With LAK, we obtain for Ga₂AlN₃ (I4̄m2) (+1.6% [110] uniaxial strain) an elastic strain energy of 1.429 meV/atom and a uniaxial stress (tension positive) of 3.071 GPa.
With GGA-PBEsol, we obtain for Sn₂Si₃Ge₃ (Pm) (+1% [001] uniaxial strain) an elastic strain energy of 0.874 meV/atom and a uniaxial stress (tension positive) of 1.158 GPa.
Calculations on Ba₃SrO₄ (Pm3̄m) (+1.5% shear deformation between [110] and [001]) with r2SCAN meta-GGA yield an elastic strain energy of 0.544 meV/atom and a shear stress of 0.571 GPa.
Calculations on SrCaS2 (P4/mmm) (-1.5% biaxial strain in the (001) plane) with GGA-PBEsol yield an elastic strain energy of 5.793 meV/atom and an avg. in-plane stress (+ = tension) of -2.408 GPa.
With GFN1-xTB (tight binding), we obtain for zincblende GaAs (F4̄3m) (+2.4% [111] uniaxial strain) an elastic strain energy of 3.823 meV/atom and a uniaxial stress (tension positive) of 2.119 GPa.
Calculations on half-Heusler YPdSb (F4̄3m) (-1.2% (001) biaxial strain) with optB86b-vdW yield an elastic strain energy of 3.454 meV/atom and an avg. in-plane stress (+ = tension) of -1.970 GPa.
With r2SCAN+SOC, we obtain for InGa₂Al₃Sb₆ (P3m1) (-1% (112̄0) biaxial strain) an elastic strain energy of 2.120 meV/atom and an avg. in-plane stress (+ = tension) of -1.136 GPa.
Calculations on CoPt3 (Pm-3m) (-3% biaxial strain in the (001) plane) with MEAM (force field) yield an elastic strain energy of 23.05 meV/atom and an avg. in-plane stress (+ = tension) of -9.244 GPa.
Calculations on B₂PSb (R3m) (+1% [112̄0] uniaxial strain) with optB88-vdW yield an elastic strain energy of 1.108 meV/atom and a uniaxial stress (tension positive) of 2.377 GPa.
With revTPSS, we obtain for fluorite CeO₂ (-0.75% [001] uniaxial strain) an elastic strain energy of 0.797 meV/atom and a uniaxial stress (tension positive) of -2.280 GPa.
Calculations on BaCaAs₂ (P6̄m2) (-2% [11̄00] uniaxial strain) with SG4 yield an elastic strain energy of 2.128 meV/atom and a uniaxial stress (tension positive) of -1.069 GPa.
With SCAN, we obtain for Al₂PAs (R3m) (+0.75% (0001) biaxial strain) an elastic strain energy of 1.408 meV/atom and an avg. in-plane stress (+ = tension) of 1.383 GPa.